Calculated properties

According to DFT-r2SCAN, In3Al2N3As2 [#160] has an atomic volume of 18.0 Å³ per atom.

At the BEEF-vdW level, Cs2PbCl2At2 [#139] shows an atomic volume of 49.1 Å³ per atom.